Computed values

compound	space group	system	method	remark	result
4H-SiC	P6₃mc, No. 186	point defect Ru_{Si}, most stable geometry for each charge state	DD-r²SCAN	not checked against measurements	transition level above valence band (0/-1) 2.84 eV; pressure coefficient of the transition level's height above the valence band (0/-1) 7 meV/GPa; pressure coefficient of the transition level's depth below the conduction band (0/-1) -4 meV/GPa
baddeleyite-type HfO₂	-	point defect Cuᵢ	G0W0 from r²SCAN + r²SCAN relaxation energies	a lower state may be missing; less sure for a partly filled d or f shell; the host's gap may be too narrow; not converged with the cell's size; not checked against measurements	transition level above valence band (+3/+2) 0.84 eV; transition level above valence band (+2/+1) 2.46 eV; transition level above valence band (+1/-1) 5.03 eV